Computed values

[r2SCAN] potassium gold selenide (K3AuSe2) in R-3c, rhombohedral: magnetic moment per atom = 0.00 Bohr magnetons per atom